DFT results

LDA run on ScIr2In [Fm-3m, No. 225] finished: E_form = -0.64 eV atom⁻¹
PET-OMat-S (machine-learned potential) run on LaAu4Sn3 [P4/mmm, No. 123] finished: E_form = -0.40 eV atom⁻¹
PBEsol run on B4P2AsSb [P3m1] finished: E_form = -0.01 eV atom⁻¹
r²SCAN+D3(BJ) run on NbHf2Te3SSe2 [Cm, No. 8] finished: E_form = -1.09 eV atom⁻¹
SevenNet-l3i5+D3(BJ) (machine-learned potential) run on C3H5AuClN [P2_1/m, No. 11] finished: E_form = -0.11 eV atom⁻¹
rev-vdW-DF2 run on LuAlSi2 [P-3m1, No. 164] finished: E_form = -0.37 eV atom⁻¹
WC run on Li2HgSiSe4 [Pmn2_1, No. 31] (remark: doubtful: it includes the strain energy of another functional's geometry) finished: E_form = -0.71 eV atom⁻¹
PET-OMat-S (machine-learned potential) run on Ta3Os [Pm-3n, No. 223] finished: E_form = -0.32 eV atom⁻¹
r²SCAN+D4 run on Ga2Te2ClBr [P-1, No. 2], ordered P-1 structure with 50% unlike-atom pairs finished: E_form = -0.77 eV atom⁻¹
PBEsol run on PbPd6Bi [P4/mmm, No. 123] finished: E_form = -0.28 eV atom⁻¹
r²SCAN+rVV10 run on CuV2Se6 [C2/m, No. 12] finished: E_form = -0.53 eV atom⁻¹
r2SCAN run on InGa2Se4 [P-42m, No. 111] finished: E_form = -0.57 eV atom⁻¹